Formula & System & Functional & d_Ge-Ga (new bond, final state) [Å] & d_H-Sb (new bond, final state) [Å] \\
\hline
clean (110)-oriented GaSb surface & reaction GeH4(g) → GeH3* + H* (dissociative adsorption; GeH3 goes to the Ga atom and H to the Sb atom) at two bonded surface atoms (bare Ga and bare Sb), 1.58 nm² slab cell & r2SCAN+rVV10 & 2.43 & 1.78 \\